Computed values

At the r²SCAN+rVV10 level, Ge(110) bearing one H per top Ge atom, following adsorption of 1.5 HCl per nm² (1.36 nm² cell) (remark: a rebuilt layer, which a real surface needn't reach) shows a broken back-bond count per simulation cell of 2.
At the PBEsol ΔSCF on HSE06 geometries level, a Ga atom (bonded to 3 N at 1.95 to 2.02 Å; 1.8 Å from the defect's centre; 4.0 Å into the Al0.25Ga0.75N from the interface at the N face (000-1) of Al0.25Ga0.75N) at an N vacancy (charge -1; 3.3 Å into the Al0.25Ga0.75N from the interface at the N face (000-1) of Al0.25Ga0.75N) in a stack of Al<sub>0.25</sub>Ga<sub>0.75</sub>N/Si<sub>3</sub>N<sub>4</sub> heterostructure formed on the polar surfaces of Al<sub>0.25</sub>Ga<sub>0.75</sub>N (remark: atoms' shifts narrowly missed their lab check; one small model of the interface) shows a Ga 2p XPS peak shift towards higher binding energy from the mean peak position inside defect-free Al<sub>0.25</sub>Ga<sub>0.75</sub>N of -0.38 eV, an initial-state contribution to the Ga 2p core-level shift relative to the mean line position inside defect-free Al<sub>0.25</sub>Ga<sub>0.75</sub>N of 0.06 eV and a Ga 2p core-level shift due to final-state screening, measured from the interior average of the Al<sub>0.25</sub>Ga<sub>0.75</sub>N with the defect absent of -0.44 eV.
At the HSE06-D3(BJ)//r²SCAN+rVV10 level, the reaction SiH2Cl2(g) → SiH2Cl* + Cl* (dissociative adsorption; SiH2Cl goes to the N rest atom and Cl to the Al adatom) at an adatom and the nearest rest atom (bare Al and bare N) on clean AlN(000-1) with a 2×2 Al-adatom reconstruction (1.00 nm² cell) (remark: not checked against measurements) shows a ΔE<sub>ads</sub> before reaction (negative if bound) of -1.45 eV and a reaction energy ΔE, separated reactants → product of -4.77 eV.
At the DD-PBE0 on HSE06 geometries level, Zr on the Y site (Zr<sub>Y</sub>) in cubic Y<sub>2</sub>O<sub>3</sub> (charge 0, spin 1/2, on the Y site with 6 O at a mean 2.28 Å, about C3 symmetry, nucleus: Zr with 6 O at 2.17 to 2.25 Å, part of the defect and with the most spin) (remark: hardly checked against measurements for such a metal; the orbital term is left out, and may be large; the isotropic part lacks core polarization) shows a ⁹¹Zr dipolar hyperfine term T (A∥ = a<sub>iso</sub> + 2T) of -10.1 MHz.
At the HISS level, Si on C's site next to interstitial O in 4H-SiC in P63mc (on the quasi-cubic site of C, net spin 1 μB at charge +3 and 0 μB at charge +2) (remark: one charge is never the lowest (negative U)) shows a ΔQ (+3/+2) of 1.38 amu^½ Å and a maximum displacement of any atom between the q = +3 and q = +2 geometries of 0.18 Å.
At the ωB97M-V/SMD//B3LYP-D4 level, the aqueous cleavage of the Si-Ge bond of SiF3-Ge(SiH3)3 (a cluster model of SiGe) by water (3 further explicit waters, in pure water, associative path) (remark: this method missed its lab check) shows an electronic energy of the reactant complex relative to the isolated reactants of -27.7 kJ mol⁻¹, an electronic energy of the first transition state (Si–O bond formation with hydrogen transfer) with respect to the isolated reactants of 8.9 kJ mol⁻¹, an electronic energy change from the separated reactants to the first intermediate (adduct) of -47.9 kJ mol⁻¹, an electronic energy of TS2 (Si-Ge bond cleavage) relative to the separated reactants of 2.3 kJ mol⁻¹, a ΔE<sub>elec</sub> of INT2 (bond broken, new group on the center) vs. separated reactants of -7.4 kJ mol⁻¹ and an electronic energy of the third transition state (hydrogen transfer) with respect to the separated reactants of -1.1 kJ mol⁻¹.
According to ωB97M-V/SMD//B3LYP-D4 with 12 explicit outer waters plus a DLPNO-CCSD(T) correction found without them, the equilibrium [Ge(OH)<sub>5</sub>]⁻ + C<sub>4</sub>H<sub>6</sub>O<sub>5</sub> ⇌ [Ge(C<sub>4</sub>H<sub>4</sub>O<sub>5</sub>)(OH)<sub>3</sub>]⁻ + 2 H<sub>2</sub>O in aqueous solution (ligand, in any protonation state: L-malate) (remark: not checked against measurements, and ωB97M-V/SMD's mean absolute error on binding constants is 2.5 log units) has a log10 equilibrium constant (25 °C) of 8.4.
According to BEEF-vdW on rev-vdW-DF2 geometries, an ordered monolayer of the thiol C12H26S (R-SH → RS* + ½ H2, R = dodecyl) on unmodified palladium (111) (5.09 molecules per nm², 1 per cell) (remark: this kind of calculation missed its lab check; r2SCAN+rVV10's magnetism here may be an artefact; such changes were mostly too negative) has a change in work function after coating (Δφ) of -1.75 eV.
According to harmonic transition-state theory on r²SCAN+rVV10//rev-vdW-DF2, the reaction CO* → C* + O* on Si-terminated tetragonal WSi2(112) precovered with 9.6 CO per nm² (1.24 nm² cell) (remark: the same calculation in rev-vdW-DF2 missed its lab check on clean surfaces' barriers; the layer has a lower arrangement that the search missed; the surface itself rearranges; the search may have missed a lower arrangement of the layer; may include a further rebuilding of the surface; the layer is metastable) has a log10 of the reactive uptake coefficient at 300 °C, excluding site blocking by the layer of -7.0.
At the r2SCAN level, an O atom (bonded to 4 In; 3.78 Å from the defect) at interstitial H (charge -1; as a hydroxyl; nearest metals Zn at 2.5 Å, In at 2.7 Å, In at 2.9 Å, In at 2.9 Å and In at 3.1 Å) in amorphous In-Zn oxide (In:Zn = 5:1) (remark: such values missed their lab check; a learned potential made the glass; it may ionize in a larger cell; metals trap two of the electrons, and in HSE06 such forms are almost never as stable as charge +1; includes a lasting rearrangement of the glass) shows a NQCC C_Q for ¹⁷O of -2.95 MHz and an electric-field-gradient (EFG) asymmetry η of 0.70.
According to HSE06 on r²SCAN geometries, an O atom (bonded to 3 In and 1 Zn; 3.84 Å from the defect) at interstitial H (charge +1; as a hydroxyl; nearest metals Ga at 2.4 Å, In at 2.6 Å, Zn at 2.9 Å, In at 3.1 Å and In at 3.2 Å) in amorphous InGaZnO_x (In/Ga/Zn molar ratio 5/1/6) (remark: such values missed their lab check; a learned potential made the glass) has a NQCC C_Q for ¹⁷O of -3.44 MHz.
According to LAK on r²SCAN geometries, an O atom (bonded to 2 In and 1 Ga; 2.58 Å from the defect) at an O vacancy with one H 2.1 Å away (charge -1; as H on metal; the missing O was bonded to 1 In and 2 Ga; the metals nearest to the vacant site are Ga at 1.4 Å, In at 1.7 Å, Ga at 2.5 Å, Ga at 3.4 Å and Ga at 3.4 Å) in a-InGaO (In:Ga = 1:1) (remark: such values missed their lab check; a learned potential made the glass; the structure isn't a minimum in HSE06; metals trap two of the electrons, and in HSE06 such forms are almost never as stable as charge +1) has a NQCC C_Q for ¹⁷O of 4.17 MHz.
At the rev-vdW-DF2//r²SCAN+rVV10 level, SiMe3(NMe2) adsorbed on bare α-Al2O3(1-102) (coverage 0.82 per nm², intact) (remark: not checked against measurements) shows an adsorption energy E<sub>ads</sub> (negative = exothermic) of -1.54 eV.
At the r²SCAN molecular dynamics level, the recoil ejection of Hf from the surface of rearranged form of bare monoclinic HfO2(001), then modified (O replaced by 2 Cl: 2.8 per nm²) (kick along the outward normal to the Hf atom, which has 4 Hf-O and 2 Hf-Cl bonds to the surface and lies 3.39 Å below the highest atom, 1.06 nm² cell at 0 K, one trajectory after a recoil of 15.22 eV, the departing fragment being the kicked atoms with any ligands that hung on them, less any that have broken away) (remark: may be off, as the trajectory didn't conserve energy well) shows a F<sub>restore</sub> on the departing fragment, t = 14.43 fs of 7.84 eV/Å, a F<sub>restore</sub> on the departing fragment, t = 27.44 fs of 7.87 eV/Å, a F<sub>restore</sub> on the departing fragment, t = 45.32 fs of 5.00 eV/Å, a F<sub>restore</sub> on the departing fragment, t = 69.32 fs of 3.48 eV/Å, a F<sub>restore</sub> on the departing fragment, t = 96.31 fs of 1.64 eV/Å and a F<sub>restore</sub> on the departing fragment, t = 135.31 fs of 1.62 eV/Å.
At the r2SCAN level, Nb on the Cd site (Nb<sub>Cd</sub>) in CdTe (net spin 1 μB at charge +2 and 2 μB at charge +1) (remark: one charge would lose its carrier to a band; such values missed their lab check) shows an emission FWHM at 0 K for electron capture in charge state +2 of 0.14 eV.
At the rev-vdW-DF2 level, the band of the Ga-O stretch of OH bonded to Ga (mixed with the bend of OH bonded to two Zn; the lower in wavenumber of 2 such; one mode per cell) at the reacting site before the step O-HfCl3* + H2O → O-HfCl2(OH)* + HCl (earlier: HfCl4 binds at O-H and loses Cl as HCl) on amorphous InGaZnO<sub>4</sub> surface model (OH coverage = 6.9 nm⁻²) (1.2 nm² cell) (remark: not checked against measurements; one small patch, and a learned potential made the glass; other bonds also changed, which the equation doesn't show) shows a surface-normal component of the infrared intensity per cell of 20 km/mol.
At the ωB97M-V/SMD//B3LYP-D4 with no outer waters level, the aqueous conversion of [Ta(C6H5O3)(OH)4] (distorted octahedral, singlet, ligand bound by 1 carbonyl O and 1 phenolic O) to [TaO(C6H5O3)(OH)2] (square pyramidal, singlet, ligand bound by 1 carbonyl O and 1 phenolic O) (balanced by liquid water; ligand, in any protonation state: maltolate) (remark: not checked against measurements) shows a standard-state Gibbs free energy change (25 °C) of 17.8 kJ mol⁻¹.
According to optB88-vdW//rev-vdW-DF2, the SiH<sub>2</sub>I<sub>2</sub>* → SiH<sub>2</sub>I* + I* step on Si-terminated NbSi<sub>2</sub>(10-12) at a N(CH<sub>3</sub>)<sub>2</sub> precoverage of 3.9 nm⁻² (1.53 nm² cell) (remark: not checked against measurements; an adsorbed state may be short-lived; it may split as it lands; the layer rearranges into a higher form than its reference, and a lower one may exist) has a reaction energy with each species adsorbed separately of -0.77 eV.
According to optB88-vdW//rev-vdW-DF2, the reaction Ru(chd)(CO)3* → Ru(CO)3* + chd* on Al-terminated RuAl(100) precovered with 4.3 C2H5 per nm² (1.61 nm² cell, chd: 1,3-cyclohexadiene) (remark: the same calculation in rev-vdW-DF2 missed its lab check on clean surfaces' barriers; the clean surface's value is doubtful; it binds differently on the clean surface) has an E<sub>TS</sub>(covered) − E<sub>TS</sub>(clean), both relative to the gas phase of 0.50 eV.
At the transition-state theory on r²SCAN+rVV10 level, a H monomer on Re(0001) (remark: this method missed its lab check on barriers) shows a single-path hopping rate in the most favorable direction at 25 °C of 3.8e+09 s⁻¹, a single-path hopping rate in the most favorable direction at 100 °C of 2e+10 s⁻¹, a single-path hopping rate in the most favorable direction at 250 °C of 1.4e+11 s⁻¹ and a single-path hopping rate in the most favorable direction at 400 °C of 4.2e+11 s⁻¹.
According to ωB97M-V/C-PCM//B3LYP-D4, the aqueous cleavage of the Si-O bond of Si(OSiH3)F2-OSiH3 (a cluster model of SiO2) by F⁻ (1 further explicit water, etchant at 1 mol/L, associative path) (remark: this method missed its lab check; with so few waters the barrier may be far off) has a Gibbs energy of activation at 25 °C taken as the largest increase from the reactants or any preceding minimum of 82.5 kJ mol⁻¹ and a base-10 logarithm of the per-bond Eyring rate in s⁻¹ at 25 °C and an etchant concentration of 1 mol L⁻¹ of -1.7.
At the r2SCAN level, a Ga atom (bonded to 4 O; 3.92 Å from the defect) at an O vacancy with one H 2.0 Å away (charge -1; as H on metal; the missing O was bonded to 2 Ga and 2 Zn; the metals nearest to the vacant site are Ga at 1.5 Å, Zn at 1.6 Å, Ga at 2.0 Å, Zn at 2.7 Å and Zn at 2.8 Å) in a-GaZnO (Ga:Zn = 2:1) (remark: such values missed their lab check; a learned potential made the glass; metals trap two of the electrons) shows a nuclear quadrupole coupling constant C_Q of ⁷¹Ga of -19.5 MHz and an electric-field-gradient (EFG) asymmetry η of 0.62.
According to PBEsol ΔSCF on r²SCAN+rVV10 geometries, a surface In atom (bonded to 2 P, and to N of the adsorbate; 0.7 Å below the adsorbate-free surface's top heavy atom) beside reacted NF3 (split into N (on In and P), 2 × F (on P) and F (on In)) on clean InP(110) surface (coverage 0.68 per nm²) (remark: its lab check passed, but had no case like this; its calibration, in a metal, may not carry over; other products may be lower) has an In 3d5/2 binding energy (referenced to the vacuum level of the adsorbate-free surface, calibrated to one measured line) of 449.81 eV.
According to HSE06 on r²SCAN+rVV10 geometries, W on the Hf sublattice at the 180° domain boundary on (100) in polar orthorhombic HfO<sub>2</sub> (Pca2_1, No. 29) (with the tetragonal pattern reversed and the polar layers in register, charge +2, defect at (0, 0, 0) of the non-polar parent's cell, one defect per 51 Å² of wall, wall moving with oxygen crossing the cation plane) (remark: not checked against measurements; uncorrected for its images' field, which can attract the wall) has a barrier to the wall stepping through the defect in the more favourable direction of 0.202 eV, a domain-wall step barrier through the defect, harder direction of 0.287 eV, a largest overall uphill energy for the domain wall to get past the defect, easier of the two directions of 0.261 eV and an overall energy barrier for the domain wall to pass the defect, harder direction of 0.287 eV.